Simulation summary

| compound | space group | method | net magnetization [Bohr magnetons per atom] |
|---|---|---|---|
| Sc2TiPdPt4 | P4/mmm | PBE | 0.0 |